Within r2SCAN, Al2Ti2O7 in C2/m is found to have a directionally averaged hole effective mass (harmonic mean) of 1.470 m_0.
SnGe4Se3Te2 in I4mm (ε_biax = +1% in the (110) plane) was studied in r2SCAN, where its directionally averaged hole effective mass (harmonic mean) equals 0.139 m_0, its elastic strain energy equals 1.627 meV/atom and its average in-plane stress (tensile positive) equals 1.112 GPa.
GeSb2Te4 in R3m (+2.4% uniaxial strain along [11-20], other dimensions held) was studied in rev-vdW-DF2 (remark: doubtful: the gap is so narrow that the bands may be inverted), where its directionally averaged hole effective mass (harmonic mean) equals 0.201 m_0.
Be6CdHgSe8 in F-43m was studied in LDA, where its directionally averaged hole effective mass (harmonic mean) equals 0.374 m_0.
Ba2HgSe2F2 in P-4m2 was studied in WC, where its directionally averaged hole effective mass (harmonic mean) equals 0.635 m_0, its Hill shear modulus equals 23.76 GPa, its Young's modulus E in the Hill approximation equals 61.43 GPa, its single-crystal elastic constant C11 equals 91.98 GPa and its single-crystal elastic constant C12 equals 26.72 GPa.
Ba2AsTaO6 in Fm-3m was studied in r2SCAN, where its directionally averaged hole effective mass (harmonic mean) equals 0.320 m_0 and its median energy of optical excitations equals 6.644 eV.
Ba2CaMgCd2Sb2As2 in Cm was studied in r2SCAN, where its directionally averaged hole effective mass (harmonic mean) equals 0.222 m_0.
Within PBEsol, Na4Y2ScInS8 in C2/m (on the lattice of Na4Y2ScInSe8) is found to have a directionally averaged hole effective mass (harmonic mean) of 0.530 m_0.